Computed values

We ran RPBE on the (110) surface of tetragonal Au₂NiPd (P4/mmm, #123) (6.2 Å film) and found that its net magnetic moment is 0.2 μB/atom.
We ran PBE+D3(BJ) on InGaN2 (P-4m2) (remark: doubtful: it includes the strain energy of another functional's geometry) and found that its energy of mixing from GaN and InN in the F-43m structure is 44.55 meV/atom.
We ran DFT-LDA on dhcp Al (P63/mmc) (remark: doubtful) and found that its density of states within about 0.4 eV of the Fermi level is 0.444 states/eV per atom.
When tetragonal Cd₅S₂Se₂Te (I4̄m2, #119) is calculated with r2SCAN meta-GGA (remark: doubtful), the hole mass (harmonic mean over directions) is 0.293 m_e.
We ran DFT (PBE) on the (001) surface of beta-BFe (4.0 Å film) and found that its net magnetic moment is 1.0 μB/atom.
We ran DFT (PBEsol) on a neutral Sn-on-Si antisite (next to 4 Si) in rhombohedral GeSi₄Sn₃ (R3m, #160) (32-atom cell) and found that its density of states within about 0.4 eV of the Fermi level is 0.145 states/eV per atom.
When the (112̄0) surface of rhombohedral AsF₆K (R3̄, #148) (3.7 Å film) is calculated with HSE06@PBE, the computed band gap is 8.4 eV.
We ran PBE+D3(BJ) on HfTi3N4Cl4 (Cmm2) (remark: doubtful) and found that its hole mass (harmonic mean over directions) is 0.357 m_e.
When zincblende SeZn is calculated with DFT (PBEsol), the hole mass (harmonic mean over directions) is 0.217 m_e. Experimentally, SeZn (F-43m) has a hole mass of 0.6 m_e (zincblende, 300 K).
When a 2D form of hexagonal S₂W (P6₃/mmc, #194) (1 layer) is calculated with GLLB-SC, the hole mass (harmonic mean over directions) is 0.411 m_e.
When monoclinic Ge₂Se₃Sn₂Te (Pm, #6) is calculated with rev-vdW-DF2, the mean distance from Se to its 3 nearest neighbours is 2.714 Å.
We ran r2SCAN meta-GGA on Ga-site Ru (site 1 of 2) in monoclinic AlGa₂In₂P₅ (Cm, #8) (1 in 6) and found that its lattice constant a is 6.902 Å, its lattice constant b is 3.977 Å, its lattice constant c is 16.41 Å, its mean distance from the doped site to its 4 nearest neighbours is 2.291 Å and its change in volume per atom is -0.563 %.
When Ga2Te3 (Cc) is calculated with PBEsol+D3 (remark: doubtful: it includes the strain energy of another functional's geometry), the formation energy is -0.3 eV/atom. Experiment gives Ga2Te3 (F-43m) a formation enthalpy of -199 kJ/mol (298 K, calorimetry).
When a 2D form of 24H-CdI₂ (P3m1, #156) (4 layers) is calculated with PBE+D3(BJ), the hole mass (harmonic mean over directions) is 0.621 m_e.
We ran HSE06@PBE on trigonal O₂Sn (P3₂21, #154) and found that its computed band gap is 3.4 eV. Experiment gives O2Sn (P42/mnm) a band gap of 3.5 eV (n-type electrode).
When a 2D form of PbSb₂Te₄ is calculated with MS2, the electron affinity is 4.3 eV.
When cubic IrPd₃ (Pm3̄m, #221) is calculated with MACE-MPA-0 (machine-learned potential), the bulk modulus is 203 GPa.
When a neutral O-site vacancy in low cristobalite (O₂Si) (24-atom cell) is calculated with PBE0@PBE, the computed widest gap near the Fermi level is 7.776 eV and the computed gap between filled and empty levels is 7.776 eV. Measurements on undoped O2Si (hexagonal, P3121) find a band gap of 8.9 eV (direct).
When orthorhombic N₃NbTaV (Amm2, #38) is calculated with DFT (PBE), the density of states within about 0.4 eV of the Fermi level is 0.157 states/eV per atom.
We ran PET-OMat-S (machine-learned potential) on Ti-site Mn in rhombohedral C₂TaTi (R3̄m, #166) (1 in 7) and found that its substitution energy is 2.9 eV.
When the (100) surface of orthorhombic AlAs₂Ga (Pmn2₁, #31) (8.1 Å film) is calculated with HSE06@PBE, the ionization energy is 5.6 eV.
We ran DFT-LDA on a (110)-cut slab of BaTe (about 10 Å thick, with Cd for the outermost Ba) and found that its electron affinity is 5.5 eV.
When delafossite CoO₂Pt is calculated with DFT (PBEsol), the volume is 10 Å³/atom.
When a 2D form of BiSbSeTe₂ is calculated with WC, the ionization energy is 5.3 eV.
We ran WC on the (101̄0) surface of wurtzite CSi (10.7 Å film, hydrogen-capped) (remark: doubtful: it includes the strain energy of another functional's geometry) and found that its surface energy relative to the bulk and H2 molecules is 0.022 J/m².
We ran PET-MAD-S 1.6 (machine-learned potential) on AlBNP (Cm) and found that its volume is 12 Å³/atom.
We ran DFT (PBEsol) on the (112̄0) surface of trigonal Hg₃SSeTe (P3m1, #156) (4.5 Å film) and found that its ionization energy is 5.3 eV.
When a neutral O interstitial in trigonal Se (P3₁21, #152) (27-atom cell, from the pure elements) is calculated with SevenNet-0+D3(BJ) (machine-learned potential), the formation energy is -0.3 eV.
When monoclinic S₄SnTi (C2/m, #12) is calculated with PBE+D3(BJ), the volume is 20 Å³/atom.
When rhombohedral Al₃AsInSb₃ (R3m, #160) is calculated with PET-OMat-S (machine-learned potential), the shear modulus (Hill average) is 26.80 GPa, the Young's modulus (Hill average) is 68.00 GPa, the highest zone-centre vibration of the computed cell is 319.0 cm⁻¹, the energy of mixing from In4AsSb3 and Al4AsSb3 in the P-43m structure is 9.883 meV/atom, the Poisson's ratio (Hill average) is 0.269 and the Vickers hardness (empirical estimate) is 4.047 GPa.
We ran PBE+D3 on the (0001) surface of corundum-type In₂O₃ (9.7 Å film) and found that its ionization energy is 6.7 eV. In experiments on In2O3 (Ia-3), the ionisation energy is 8.15 eV.
When the (112̄0) surface of trigonal AlAs₂Ga₂Sb (P3m1, #156) (10.3 Å film) is calculated with DFT (PBEsol), the computed band gap is 0.5 eV.